Calculated properties

AuCu9Ga2 in P3m1, trigonal, +1.6% biaxial strain in the (0001) plane | PBE (remark: doubtful) | D(E) averaged from about 0.4 eV below to about 0.4 eV above E_F: 0.322 states/eV per atom
Nb4VSe8 in P63/mmc, at 2 GPa | PBEsol | D(E) averaged from about 0.4 eV below to about 0.4 eV above E_F: 0.400 states/eV per atom | spin polarization P close to the Fermi level: 32.34 % | largest single-site spin moment (m_max): 1.472 μ_B
CuNi2O4 in Fd-3m, -0.8% biaxial strain in the (001) plane | PW91 (remark: doubtful) | D(E) averaged from about 0.4 eV below to about 0.4 eV above E_F: 0.548 states/eV per atom
Co4Fe2MnNi5 in Pmmm, orthorhombic, +3.6% uniaxial strain along [001] | PBEsol | D(E) averaged from about 0.4 eV below to about 0.4 eV above E_F: 1.052 states/eV per atom | spin polarization P close to the Fermi level: -22.39 % | largest single-site spin moment (m_max): 2.708 μ_B | uniaxial stress (tension positive): 5.901 GPa
ordered Zr0.5Ti0.5Ta2Si6 in P2, monoclinic, on the lattice of ZrTiV4Si12 | vdW-DF-cx | D(E) averaged from about 0.4 eV below to about 0.4 eV above E_F: 0.232 states/eV per atom
CoNi3Si2 in P21/m, +1.2% biaxial strain in the (001) plane | PBE | D(E) averaged from about 0.4 eV below to about 0.4 eV above E_F: 0.522 states/eV per atom
ordered Sn1.5Ge0.5C in P3m1, trigonal | PBEsol | D(E) averaged from about 0.4 eV below to about 0.4 eV above E_F: 0.161 states/eV per atom
ordered Ni2Ge0.25Si0.75 in Imm2, orthorhombic, at 6 GPa | rev-vdW-DF2 | D(E) averaged from about 0.4 eV below to about 0.4 eV above E_F: 0.492 states/eV per atom
In7Ni4Sb in R3m, rhombohedral, +2.4% biaxial strain in the (0001) plane, other dimensions held | PBE | D(E) averaged from about 0.4 eV below to about 0.4 eV above E_F: 0.488 states/eV per atom | strain energy: 10.92 meV atom⁻¹ | average of the two in-plane principal stresses (tension taken as positive): 3.628 GPa
Mo2ReS8Ti in P3m1, trigonal | r2SCAN (remark: doubtful) | D(E) averaged from about 0.4 eV below to about 0.4 eV above E_F: 0.243 states/eV per atom | spin polarization P close to the Fermi level: 42.73 %
Co2Fe2Ni7Ti in P-4m2, tetragonal, on the lattice of MnFe2Co2Ni7 | PBEsol | D(E) averaged from about 0.4 eV below to about 0.4 eV above E_F: 0.811 states/eV per atom | spin polarization P close to the Fermi level: -36.15 % | largest single-site spin moment (m_max): 2.755 μ_B
As2Ni in Pa-3, cubic, on the lattice of PtAs2 | PBE | D(E) averaged from about 0.4 eV below to about 0.4 eV above E_F: 0.428 states/eV per atom